Simulation summary

| Crystal | Symmetry | Case | Functional | Substitutional energy [eV] |
|---|---|---|---|---|
| Sc6Si2C | Fm-3m, cubic | W substitutional on Sc, substituted fraction x = 1/24 | DFT (PBEsol) | 1.55 |